We ran ωB97X-D3(BJ) on gaseous Ni(OH)(dmap)⁺ (doublet, cation of: (1-dimethylamino-2-propoxo)(hydroxo)nickel) and found that its Ni–O interatomic distance (central atom to ligand) is 1.696 angstrom, its Ni–N distance is 1.879 angstrom, its smallest N–Ni–O bond angle is 89 °, its largest N–Ni–O bond angle is 107 ° and its angle between two Ni–O bonds is 163 °.